Computed values

| Crystal | Case | Method | Remark | Result |
|---|---|---|---|---|
| bare Mo(110) surface | surface Mo atom (bonded to 10 Mo, and to F and Ta of the adsorbate; level with the adsorbate-free surface's top heavy atom) beside intact adsorbed TaF5, adsorption density 0.89 nm⁻² | RPBE ΔSCF on r2SCAN+rVV10 geometries | its lab check passed, but had no case like this; partly dissociated, with a bond stretched by over 18% | Mo 3d5/2 binding energy (referenced to the Fermi level, calibrated to one measured line) 227.64 eV; Mo 3d5/2 relative binding energy (substrate line set to zero) -0.26 eV |
| hydroxylated α-Al2O3(0001) with a bridging OH density of 15.3 nm⁻² | band of the O-H stretch of OH bonded to two Al (mixed with the O-H stretch of weakly hydrogen-bonded OH bonded to two Al; one mode per cell) at the reacting site before the step O-H* + (O)2MoF4* → (O)3MoF3* + HF (earlier: MoF6 binds at O-H and loses F as HF, then the grafted group loses F as HF to another O-H), 1.4 nm² supercell | r2SCAN+rVV10 | such values missed their lab check in r2SCAN+rVV10 | harmonic normal-mode frequency 3794 cm^-1; harmonic frequency of the deuterated isotopologue (D replacing H) 2761 cm^-1 |
| atomic H adsorbed on Al/Ir-terminated IrAl(110) precovered with 8.8 Cl per nm² | 1.02 nm² cell | r2SCAN+rVV10//rev-vdW-DF2 | the same calculation in rev-vdW-DF2 missed its lab check on clean surfaces; the surface itself rearranges | ΔE_f (vs. H2(g)) -0.28 eV; change in adsorption energy relative to the clean surface (positive = weaker binding) 0.45 eV |
| (111)-oriented germanium in which every top surface atom carries one H atom | etch step (*Ge)SiI3 + HCl(g) → *GeH + SiI3Cl(g) (HCl breaking the last Si-Ge back bond), 1.25 nm² supercell | transition-state theory on RPBE//r2SCAN+rVV10 | r2SCAN+rVV10 missed its lab check on barriers | base-10 logarithm of the reaction rate in s⁻¹ per unoccupied site, starting from the gaseous reactant at 1 Torr and 25 °C -30.6; base-10 logarithm of the reaction rate in s⁻¹ per unoccupied site, starting from the gaseous reactant at 1 Torr and 250 °C -16.2; base-10 logarithm of the reaction rate in s⁻¹ per unoccupied site, starting from the gaseous reactant at 1 Torr and 600 °C -8.3 |